DFT results

- OH-terminated α-cristobalite SiO2(101) with 4.9 single Si-OH groups per nm², band of the rock of CH2 bonded to C and N (mixed with the rock of CH3 bonded to C; one mode per cell) at the reacting site before the step O-Hf(NEtMe)(OH)2* + H2O → O-Hf(OH)3* + HNEtMe (earlier: Hf(NEtMe)4 binds at O-H and loses NEtMe as HNEtMe, then H2O replaces the grafted group's NEtMe with OH, releasing HNEtMe (twice)), 1.6 nm² surface cell: r2SCAN+rVV10 (remark: not checked against measurements) IR intensity per cell with the field normal to the surface 2.5 km/mol
- clean Si(100)-p(2×2) with buckled dimers, band of the Mo-O stretch of O bonded to Mo and Si (one mode per cell) at the reacting site after the step MoO2Cl2 → MoO2Cl* + Cl*, 1.2 nm² surface cell: rev-vdW-DF2 (remark: not checked against measurements; the product may have lower forms) IR intensity per cell with the field normal to the surface 0.5 km/mol
- β-Si3N4(0001) with 6.0 NH2 and 6.0 NH per nm², band of the C-C stretch of CH3 bonded to C (mixed with the wag of CH2 bonded to C and Si; one mode per cell) at the reacting site after the step N-H* + Si(nPr)(OMe)3 → N-Si(nPr)(OMe)2* + MeOH, 1.5 nm² cell: r2SCAN+rVV10 (remark: not checked against measurements; the product may have lower forms) IR intensity per cell with the field normal to the surface 0.1 km/mol